Computed values

tetragonal Al5 Ni1 (P4/mmm, tetragonal), (110) slab, 7.9 Å film; DFT (r2SCAN); E_surf: 1.30 J m⁻²